Simulation summary

## monoclinic O₂Zr, Y_Zr–N_O pair
r²SCAN results
binding energy (positive if they attract) (N_O(+5) + Y_Zr(-1) → N_O–Y_Zr(+4)): 1.16 eV
binding energy (positive if they attract) (N_O(+4) + Y_Zr(-1) → N_O–Y_Zr(+3)): 1.00 eV
binding energy (positive if they attract) (N_O(+2) + Y_Zr(-1) → N_O–Y_Zr(+1)): 0.56 eV
binding energy (positive if they attract) (N_O(-1) + Y_Zr(-1) → N_O–Y_Zr(-2)): -0.34 eV

## Ga₃N₅Sr₃ in P1̄, (100) surface, N termination above 2 Sr, from the bulk band edges
HSE06 results
electron affinity: 1.05 eV

## C₁₀Cl₈ in P2₁/c, Br_Cl defect, site 4e at 0.47 0.5 0.16, in equilibrium with the phases into which the crystal would decompose
r2SCAN+rVV10 with HSE06 band edges results
formation energy with Fermi level in mid gap: 1.39 eV

## GeI₆Np in C2/m
r2SCAN+rVV10 results
net moment: 0.00 μB per atom

## KNaTe in Pnma, Ba_K defect, in the growth that favours it most
r2SCAN+rVV10 with HSE06 band edges results
remark: further charges may be stable
formation energy with Fermi level at valence band top (charge +1): -1.92 eV
formation energy with Fermi level at valence band top (charge 0): 0.92 eV

## ErZn₂ in Imma, (001) surface, 2 Zn termination above Er
r²SCAN results
surface energy: 1.56 J/m²

## GeI₂La₂ in R3̄m, Hᵢ defect
DD-RSH-CAM results
transition level above valence band (+1/0): 0.65 eV
transition level below conduction band (+1/0): 0.02 eV

## Hg2GeSiP4 in I-4, (110) surface, ending in P over HgGe, from the bulk band edges
r²SCAN results
electron affinity: 4.23 eV

## Al₂Ca₃P₄ in C2/c, (001) surface, a half layer of Ca termination above Al, from the bulk band edges
HSE06 results
ionization potential: 4.08 eV

## wurtzite InSb in P63mc, Mg on In's site
r2SCAN+rVV10 with HSE06 band edges results
transition level above valence band (0/-1): 0.03 eV
transition level below conduction band (0/-1): 0.34 eV
lab value: InSb (F-43m): defect level above the valence band = 0.0099 eV (for Mg, acceptor)

## Ba₄Ir₂O₉ in P3̄m1, (011̄2) surface, a half layer of O termination above Ir, 2 O and BaO
r²SCAN results
work function: 3.38 eV

## CrS₄V₂ in C2/m, v_Cr× defect, Cr-rich
r²SCAN results
unrelaxed formation energy: 2.73 eV
change of net moment: 1.7 μB